HISS run on Sn2HfMg (10-10) (R-3m, No. 166), d_slab = 5.7 Å (remark: doubtful: it includes the strain energy of another functional's geometry) finished: surface energy per unit area = 0.91 J m⁻²
HSE06 run on Zn2Cd5S7 (P1, No. 1), Hg_Cd defect (site 5 of 5), on 1 of 10 sublattice sites finished: calculated maximum gap around the Fermi energy = 2.177 eV, calculated energy gap between occupied and unoccupied states = 2.177 eV
r2SCAN+SOC run on Pt2Mg (I41/amd, No. 141), neutral Pt_Mg defect, 24-site supercell finished: density of states within about 0.4 eV of the Fermi energy = 0.536 states/eV per atom
PBEsol run on TiNiAl3 (Cmcm) finished: formation energy = -0.29 eV atom⁻¹
PBEsol run on BiLaO4 (001) (C2/c, No. 15), d_slab = 4.1 Å finished: electron affinity χ = 4.68 eV
PBEsol run on Li2SiTeO6 (R3, No. 146), vanadium-for-Te substitution, on 1 of 7 sublattice sites finished: calculated maximum gap around the Fermi energy = 2.535 eV, calculated energy gap between occupied and unoccupied states = 0.081 eV
PET-OMAD-S (machine-learned potential) run on Zr2HfAl4C6 (R-3m, No. 166) finished: C44 = 130.3 GPa, Hill-averaged Poisson ratio = 0.226, polycrystalline longitudinal elastic wave velocity v_l = 7.937 km/s, polycrystalline transverse sound velocity = 4.722 km/s, Debye temperature from elastic constants = 680.9 K
r2SCAN run on BaFeS2O8 (P-3), neutral Fe interstitial, 36-atom cell finished: calculated maximum gap around the Fermi energy = 0.747 eV, calculated energy gap between occupied and unoccupied states = 0.747 eV
vdW-DF3-opt2 run on boron monoselenide, nanosheet finished: electron affinity χ = 3.22 eV
PBEsol run on MoNb2Hf (P4/mmm, No. 123), vanadium-for-Nb substitution, on 1 of 16 sublattice sites finished: substitution energy = 0.23 eV
rMS-RPBEl run on IrMnTaTi (110) (F-43m, No. 216), d_slab = 8.7 Å finished: electron work function = 4.46 eV
rVV10 run on WTa3Se8 (Cm, No. 8), nanosheet, layer number N = 1 finished: electron work function = 5.40 eV
r2SCAN run on D03 AlCu3, Li_Cu defect (next to 4 Al and 4 Cu), 16.7% Li doping finished: unit cell dimension a = 5.799 Å, average nearest-neighbor distance at the 8-coordinate dopant site = 2.519 Å, change in average atomic volume = 0.911 %
r2SCAN run on Ti4Sn2CP (P-3m1), N substituting for C, 1 in 4 finished: density of states within about 0.4 eV of the Fermi energy = 0.600 states/eV per atom
LDA run on NbMo2Se6 (Cm) finished: calculated energy band gap = 0.00 eV
HSE06 run on rhombohedral AlBiO3 (R3c, No. 161), Er_Bi defect, on 1 of 8 sublattice sites (remark: doubtful) finished: calculated maximum gap around the Fermi energy = 4.200 eV
r2SCAN+SOC run on Sn3Cu2Au (11-20) (R-3, No. 148), d_slab = 10.9 Å finished: electron work function = 4.43 eV
HSE06 run on Ga3PtBa (100) (I4mm, No. 107), d_slab = 8.9 Å finished: calculated energy band gap = 0.00 eV
HSE06 run on RuP3 (P-1, No. 2), Te_P defect (site 4 of 6), on 1 of 36 sublattice sites finished: calculated maximum gap around the Fermi energy = 1.657 eV, calculated energy gap between occupied and unoccupied states = 0.000 eV
HSE06 run on NiRu3Y4 (100) (I4/mmm, No. 139), d_slab = 4.7 Å (remark: doubtful: it includes the strain energy of another functional's geometry) finished: surface energy per unit area = 1.46 J m⁻²
mBEEF run on lithium titanium pyrophosphate (P21, No. 4), Si_P defect (site 2 of 2), on 1 of 8 sublattice sites finished: calculated maximum gap around the Fermi energy = 3.144 eV, calculated energy gap between occupied and unoccupied states = 0.000 eV
HISS run on CrB (Cmcm), (100) surface, 4.3 Å film finished: density of states within about 0.2 eV of the Fermi energy = 0.532 states/eV per atom
PBEsol run on MnKSbI6 (P312, No. 149) (remark: without LO-TO splitting) finished: highest Γ-point phonon frequency = 164 1/cm
HSE12s run on AlCu3Nb2 (10-10) (P63/mmc, No. 194), d_slab = 4.3 Å (remark: doubtful) finished: electron work function = 3.70 eV
r2SCAN run on Fe3MoZr2 (R-3m, No. 166), Y_Zr defect, on 1 of 12 sublattice sites finished: substitution energy = 0.80 eV
r2SCAN+rVV10 run on WMoRu3Co3 (P-6m2), Rh substituting for Ru, 1 in 9 finished: substitution energy = -0.38 eV
mBEEF run on RhCs4O4 (C2/m, No. 12) finished: largest local magnetic moment (spin contribution) = 1.626 μ_B
HSE06 run on RuWV4 (Cmmm, No. 65) finished: calculated energy band gap = 0.00 eV
r2SCAN+rVV10 run on ditantalum pentoxide (Pmmn, No. 59), Cr_Ta defect, 12.5% Cr doping finished: calculated maximum gap around the Fermi energy = 1.073 eV, calculated energy gap between occupied and unoccupied states = 1.073 eV [measured: undoped Ta2O5 (phase not stated): band gap 4.0 eV]
r2SCAN run on CrNb5CN5 (Pm, No. 6), Ta_Nb defect (site 2 of 5), on 1 of 10 sublattice sites (remark: not the ground state) finished: unit cell dimension a = 4.375 Å, unit-cell parameter b = 4.377 Å, lattice constant c = 7.005 Å, average nearest-neighbor distance at the 6-coordinate dopant site = 2.204 Å, change in average atomic volume = -0.098 %
r2SCAN+D3(BJ) run on PdBaO3 (10-10) (P63mc, No. 186), d_slab = 4.9 Å finished: surface energy per unit area = 0.71 J m⁻²
WC run on Mg6PtAg2 (P-3m1) (remark: doubtful: it includes the strain energy of another functional's geometry) finished: formation energy = -0.31 eV atom⁻¹